Computed values

- double perovskite Ca2NiWO6: Boltzmann equation in r2SCAN+U (remark: without scattering by spins) lattice thermal conductivity anisotropy κ_max/κ_min at 300 K (r2SCAN+U, BTE) 1.20, lattice thermal conductivity along the least conductive direction at 300 K (BTE, r2SCAN+U) 4.68 W/(m K), average lattice thermal conductivity at 300 K from the Boltzmann transport equation with r2SCAN+U 5.11 W/(m K), r2SCAN+U direction-averaged lattice thermal conductivity κL for 20 nm grains at 300 K 2.5 W/(m K)
- Sc5As2 (No. 15), no spin: r²SCAN volume 21.4 A^3/atom
- Ta2Au (No. 136): r2SCAN, from the Fermi surface mean intraband plasma frequency 2.57 eV
- ZrZn2Ga (P4/mmm): r²SCAN ΔEf -0.47 eV atom⁻¹